Simulation summary

Q: What does hybrid DFT (HSE06) give for Mn incorporated on the vanadium sublattice (Mn_V) in tetragonal VW2Si6 (I4/mmm, #139) (on 1 of 4 sublattice sites)?
A: The density of states within about 0.4 eV of the Fermi level is 0.154 states/eV per atom.

Q: What does optB88-vdW give for monoclinic Ca3Zn2Ga9 (C2/m, #12)?
A: The density of states within about 0.4 eV of the Fermi level is 0.338 states/eV per atom.